DFT results

## Al3InSbAs3 [R3m]
HSE06+D3(BJ) results
remark: doubtful: it includes the strain energy of another functional's geometry
mixing energy relative to Al3InSb4 and Al3InAs4 in the P-43m structure: 25.81 meV per atom